First-principles data

Within PBEsol ΔSCF on r2SCAN+rVV10 geometries, a surface Co atom (bonded to 9 Co, and to W of the adsorbate; 0.1 Å below the adsorbate-free surface's top heavy atom) beside reacted WOCl4 (split into Cl3OW (on Co) and Cl (on Co)) on bare Co(0001) surface (coverage 1.19 per nm²) (remark: its lab check passed, but had no case like this; other products may be lower; about the mean of a spin-split line) is found to have a ΔEB(Co 2p3/2) relative to the substrate line of 0.16 eV.
A surface Co atom (bonded to 7 Si, and to Zr of the adsorbate; 0.6 Å below the adsorbate-free surface's top heavy atom; one of 3 alike) beside intact adsorbed ZrCp(NMe2)3 on clean CoSi2(111) surface with Si–Co–Si trilayer termination (coverage 0.91 per nm²) was studied in PBEsol ΔSCF on r2SCAN+rVV10 geometries (remark: its lab check passed, but had no case like this; partly dissociated, with a bond stretched by over 18%), where its ΔEB(Co 2p3/2) relative to the substrate line equals -0.16 eV.